Q: What does PBEsol give for SbInNi2O6 in R3, No. 146?
A: The cell volume per atom is 10.9 Å^3/atom.

Q: What does rSCAN give for SnGeCO in P3m1, No. 156?
A: The cell volume per atom is 15.4 Å^3/atom.

Q: What does MACE-MPA-0 (machine-learned potential) give for Mg2GeSnO6 in Cc, No. 9 (+0.5% biaxial strain in the (100) plane)?
A: The cell volume per atom is 13.3 Å^3/atom.

Task: estimate the PBEsol result for Li5HfNAs2 in P4/mmm.
Answer: cell volume per atom 14.6 Å^3/atom

Task: estimate the PBE result for MgZn3O4 in Pmm2, No. 25.
Answer: cell volume per atom 12.3 Å^3/atom

Q: What does PBE+U give for TbGd4Tl3 in I4/mcm, No. 140?
A: The cell volume per atom is 29.6 Å^3/atom.

Q: What does MACE-MPA-0 (machine-learned potential) give for Si3Ge2Sn in P3m1, No. 156?
A: The cell volume per atom is 23.5 Å^3/atom.

Task: estimate the PBE result for GaAlSb2 in P-4m2, No. 115 (-3% biaxial strain in the (001) plane).
Answer: cell volume per atom 29.1 Å^3/atom

Q: What does PBEsol give for GeTiO3 in Pm-3m, No. 221?
A: The cell volume per atom is 11.3 Å^3/atom.

Q: What does PET-OMAD-S (machine-learned potential) give for NbMoN2 in P6_3/mmc, No. 194 (-3% biaxial strain in the (0001) plane)?
A: The cell volume per atom is 9.7 Å^3/atom.

Task: estimate the LDA result for Pb3ZrTi2O9 in Pmm2, No. 25 (+0.75% uniaxial strain along [100]).
Answer: cell volume per atom 12.9 Å^3/atom

Q: What does PBEsol give for InScZnO4 in R3m, No. 160 (+3% uniaxial strain along [1-100])?
A: The cell volume per atom is 12.7 Å^3/atom.